formula  system  method  remark  Arrhenius activation energy of molecular desorption (250 °C) [eV]  log10 of the rate constant of molecular desorption in s⁻¹ (150 °C)  log10 of the rate constant of molecular desorption in s⁻¹ (250 °C)
amorphous Si3N4 with 4.3 NH2 and 4.3 NH per nm²  (dimethylamino)dimethyl(octyl)silane adsorbed, 2.33 nm² cell  transition-state theory on rev-vdW-DF2//r²SCAN+rVV10  not checked against measurements; one patch of a glass that a learned potential made; the slab has a lower form  0.85  10.0  12.0